Sc8C3NS3 (space group R-3m), neutral C vacancy, 30-atom cell, from the pure elements; r2SCAN+D3(BJ); formation energy: 2.45 eV